First-principles data

Task: estimate the r2SCAN+rVV10 result for monoclinic CuOsCl$_{6}$ (space group No. 12).
Answer: electron mass (along c) 1.1 m_e and electron mass (along b) 15 m_e

Task: estimate the DFT (r2SCAN) result for tetragonal PdPt$_{4}$InGe (space group No. 123).
Answer: elastic constant (C11) 269 GPa, elastic constant (C12) 185 GPa, elastic constant (C13) 159 GPa, elastic constant (C33) 271 GPa, elastic constant (C44) 72.5 GPa and elastic constant (C66) 106 GPa